DFT results

Within r2SCAN+rVV10, C4H12F4O2Te2Pb2 (space group P-1) (P = 4.5 GPa) is found to have an atomic volume of 10 Å3/atom.
Li2InBS4 (space group Fmm2) was studied in HSE06, where its computed energy band gap equals 2.9 eV.
Cd4SrBaO6 (space group C2/m) was studied in PET-OMat-S (machine-learned potential), where its B_0 equals 100 GPa.
MgRePd6 (space group I4mm) was studied in r²SCAN, where its density of states within about 0.2 eV of the Fermi energy equals 0.765 states/eV per atom.